Calculated properties

We ran MACE-MPA-0 (machine-learned potential) on Ti3Fe (Immm) and found that its Hill shear modulus is 58.39 GPa, its Young's modulus E in the Hill approximation is 155.5 GPa, its Poisson's ratio from the Hill-averaged bulk and shear moduli is 0.332, its v_L (polycrystal) is 6.439 km s⁻¹, its polycrystalline transverse sound velocity is 3.231 km s⁻¹ and its Debye temperature (elastic) is 439.4 K.